Crystal  Symmetry  System  Method  Result
cubic BiIrS(110)  P2_13  terminated by S over Ir  r2SCAN  calculated surface electronic gap 0.00 eV
lithiotantite (LiTa3O8)  -  (001)-oriented surface, terminated by O over O, from the bulk band edges  r2SCAN  ionisation energy 9.42 eV
rock-salt calcium sulfide  -  N substituting for S  HSE06  transition level (2+/0) above E_v 0.75 eV; transition level (2+/0) below E_c 2.67 eV; acceptor level (0/-) above E_v 1.46 eV; acceptor level (0/-) below E_c 1.96 eV
orthorhombic BaAu2P4  Fddd  S substituting for P  DD-RSH-CAM  donor level (+/0) above E_v 0.64 eV; donor level (+/0) below E_c 0.01 eV